At the HSE level, wurtzite GaAs (+3% biaxial strain parallel to (11-20)) shows a strain normal to the (11-20) plane of -1.306 %.
At the r²SCAN level, hexagonal-diamond Ge (space group No. 194) (+1.5% biaxial strain parallel to (11-20)) shows a strain normal to the (11-20) plane of -0.531 %.
According to HSE, Ga3Al3P4N2 (space group P3m1) (-3.6% biaxial strain in the (11-20) plane) has a strain normal to the (11-20) plane of 2.716 %.
At the r²SCAN level, hexagonal MoW4N5 (space group No. 187) (-1.5% biaxial strain parallel to (11-20)) shows a strain normal to the (11-20) plane of 1.098 %.
According to r²SCAN, TiSn3S8 (space group R-3m) (+2% biaxial strain in the (11-20) plane) has a strain normal to the (11-20) plane of -1.010 %.
According to r²SCAN, Ag4CuIn3 (space group P3m1) (-0.8% biaxial strain in the (11-20) plane) has a strain normal to the (11-20) plane of 0.935 %.
At the HSE level, 8H-ZnS (space group No. 186) (-2.4% biaxial strain parallel to (11-20)) shows a strain normal to the (11-20) plane of 2.118 %.
According to r²SCAN, hexagonal Pd2Si (-2% biaxial strain parallel to (11-20)) has a strain normal to the (11-20) plane of 3.088 %.
According to HSE, trigonal ZnMg5Se3Te3 (space group No. 156) (-1.5% biaxial strain parallel to (11-20)) has a strain normal to the (11-20) plane of 1.514 %.
According to HSE, trigonal Ba3SSe2 (space group No. 164) (+1% biaxial strain parallel to (11-20)) has a strain normal to the (11-20) plane of -0.712 %.
According to r²SCAN, hexagonal Sn2Rh3Ba (space group No. 191) (-3% biaxial strain parallel to (11-20)) has a strain normal to the (11-20) plane of 2.881 %.
According to r²SCAN, Ga6Al2P5Sb3 (space group R3m) (-0.8% biaxial strain in the (11-20) plane) has a strain normal to the (11-20) plane of 0.516 %.
At the r²SCAN level, hexagonal PtZr3Hf3Sb2 (space group No. 189) (-0.5% biaxial strain parallel to (11-20)) shows a strain normal to the (11-20) plane of 0.399 %.
At the r²SCAN level, rhombohedral Sc2SbSe (space group No. 166) (-3.6% biaxial strain parallel to (11-20)) shows a strain normal to the (11-20) plane of 2.739 %.
At the r²SCAN level, AlSiSb (space group P3m1) (+3% biaxial strain in the (11-20) plane) shows a strain normal to the (11-20) plane of -1.454 %.
According to r²SCAN, NiAs-type SnIr (-0.75% biaxial strain parallel to (11-20)) has a strain normal to the (11-20) plane of 0.895 %.
At the r²SCAN level, trigonal CV2 (space group No. 164) (+1% biaxial strain parallel to (11-20)) shows a strain normal to the (11-20) plane of -0.528 %.
According to r²SCAN, trigonal GaBP2 (space group No. 156) (-1.6% biaxial strain parallel to (11-20)) has a strain normal to the (11-20) plane of 0.709 %.
At the r²SCAN level, trigonal TiTa2Si3C6 (space group No. 156) (+2% biaxial strain parallel to (11-20)) shows a strain normal to the (11-20) plane of -1.077 %.
According to r²SCAN, hexagonal Bi2GaZr3Hf3 (space group No. 189) (+4.5% biaxial strain parallel to (11-20)) has a strain normal to the (11-20) plane of -3.165 %.
According to r²SCAN, trigonal Cd2BaP2 (space group No. 164) (+3% biaxial strain parallel to (11-20)) has a strain normal to the (11-20) plane of -1.601 %.
At the GGA-PBEsol level, CeAuGe (space group P63mc) (-0.8% biaxial strain in the (11-20) plane) shows a strain normal to the (11-20) plane of 0.677 %.
According to r²SCAN, BeCd5Te6 (space group P3m1) (+1.2% biaxial strain in the (11-20) plane) has a strain normal to the (11-20) plane of -1.215 %.